{"compound": "beryllium silicon nitride (BeSiN2)", "space_group": "Pca21", "system": "neutral Va(N) center", "method": "r²SCAN", "change of the net moment by a vacancy [μB]": 1}
{"compound": "Zr5MoN6", "space_group": "C2/m", "system": "neutral Va(N) center", "method": "r²SCAN", "change of the net moment by a vacancy [μB]": 0.00}
{"compound": "Ca33Mn4GeO38", "space_group": "R3", "system": "neutral Va(Mn) center", "method": "r²SCAN+U", "change of the net moment by a vacancy [μB]": 5}
{"compound": "KSr7Ir4Ta4O24", "space_group": "P-4", "system": "neutral O vacancy", "method": "r²SCAN", "change of the net moment by a vacancy [μB]": 1.1}
{"compound": "MgMo3Se4", "space_group": "P-1", "system": "neutral Va(Se) center", "method": "r²SCAN", "change of the net moment by a vacancy [μB]": 0.00}
{"compound": "LiHf2N3", "space_group": "Immm", "system": "neutral Va(N) center", "method": "r²SCAN", "change of the net moment by a vacancy [μB]": 0.00}
{"compound": "Sr4Ru2O9", "space_group": "P321", "system": "neutral Va(Ru) center", "method": "r²SCAN", "change of the net moment by a vacancy [μB]": 2}
{"compound": "Na3InV2O8", "space_group": "Pnnm", "system": "neutral Va(O) center", "method": "r²SCAN", "change of the net moment by a vacancy [μB]": 0.00}